rhombohedral ordered Mg$_{0.4}$Cd$_{0.6}$S (R3m, no. 160), at p = 1 GPa; DFT-r2SCAN; static dielectric constant: 7.6
β-calcium nitride; r²SCAN+D4; static dielectric constant: 15.3
rhombohedral Cl$_{3}$GeNa (R3c, no. 161), +1.5% (0001) biaxial strain; r²SCAN+D3(BJ)-ATM; static dielectric constant: 5.1
orthorhombic Al$_{2}$AsO$_{8}$P (Cmmm, no. 65); DFT-PBEsol; static dielectric constant: 12.4